DFT results

Compound; Symmetry; System; Theory; Remark; A_iso(¹⁷⁷Hf) [MHz]; Axial hyperfine constant b of hafnium-177 with A∥ = a + 2b [MHz]
monoclinic HfO2; P21/c; Si replacing Hf, charge -1, spin 1/2, about C1 symmetry, nucleus: Hf with 7 O at 2.03 to 2.24 Å, 3.46 Å from the atom with the most spin; r2SCAN on HSE06 geometries; the isotropic part lacks core polarization; 14.8; 0.84